Calculated properties

- gaseous V(NMe2), name: (dimethylamido)vanadium: ωB97M-V//ωB97X-D3(BJ) V 4s character of the orbital vacated on vertical ionization 73 %, V 3d character of the orbital vacated on vertical ionization 22 %, fraction of the vertically ionized orbital outside the occupied free-atom shells 5 %, r.m.s. radius of the orbital that loses an electron on vertical ionisation 1.8 Å